Calculated properties

| Formula | Case | Method | Remark | Result |
|---|---|---|---|---|
| amorphous-phase Ga2O3 | Ga atom (bonded to 5 O; 3.75 Å from the defect) at interstitial H (charge -1; as a hydroxyl; nearest metals Ga at 2.4 Å, Ga at 2.7 Å, Ga at 3.6 Å, Ga at 3.7 Å and Ga at 3.7 Å) | r²SCAN | such values missed their lab check; a learned potential made the glass; metals trap two of the electrons, and in HSE06 such forms are almost never as stable as charge +1 | quadrupole interaction constant C_Q of the ⁷¹Ga nucleus -28.0 MHz; electric field gradient asymmetry parameter 0.41 |
| a-InGaZnO (In:Ga:Zn = 1:3:2) | Ga atom (bonded to 4 O; 3.50 Å from the defect) at interstitial H (charge -1; as H on metal; nearest metals Zn at 1.6 Å, Ga at 1.8 Å, Zn at 2.8 Å, Zn at 2.9 Å and Ga at 2.9 Å) | HSE06 on r2SCAN geometries | such values missed their lab check; a learned potential made the glass; usually not the lowest form at this charge | quadrupole interaction constant C_Q of the ⁷¹Ga nucleus -10.1 MHz |
| a-InGaZnO (In:Ga:Zn = 2:1:1) | Ga atom (bonded to 4 O; 3.34 Å from the defect) at an O vacancy holding one H (charge +1; as H on metal; the missing O was bonded to 1 In, 1 Ga and 1 Zn; nearest metals Ga at 1.8 Å, In at 2.3 Å, Zn at 2.6 Å, Ga at 3.3 Å and Zn at 3.5 Å) | HSE06 on r2SCAN geometries | such values missed their lab check; a learned potential made the glass | quadrupole interaction constant C_Q of the ⁷¹Ga nucleus 17.2 MHz |
| low-density non-crystalline InGaZnO4 (mass density 5.53 g/cm³) | Ga atom (bonded to 4 O; 3.88 Å from the defect) at an O vacancy (charge 0; the missing O was bonded to 1 In and 2 Ga; nearest metals Ga at 1.5 Å, In at 1.7 Å, Ga at 2.5 Å, Zn at 3.3 Å and In at 3.4 Å) | LAK on r2SCAN geometries | such values missed their lab check; a learned potential made the glass | quadrupole interaction constant C_Q of the ⁷¹Ga nucleus 18.4 MHz |